Task: estimate the rev-vdW-DF2 result for MoTaSe4 [C2/m].
Answer: cell volume per atom 21 Å³/atom

Task: estimate the MS0 result for indium bismuthide [P21/m].
Answer: average DOS within approximately ±0.4 eV of the Fermi level 0.484 states/eV per atom

Q: What does PBEsol give for Co2Cu3Fe3 [Pm]?
A: The volumetric mass density is 8.956 g/cm3, the ⟨dNN⟩ is 2.455 Å, the lattice parameter along the a axis is 5.014 Å, the b-axis lattice constant is 3.554 Å, the lattice parameter c is 5.540 Å and the lattice angle β of the conventional cell is 116.6 °.

Q: What does SCAN give for CsPH [P1]?
A: The cell volume per atom is 32 Å³/atom.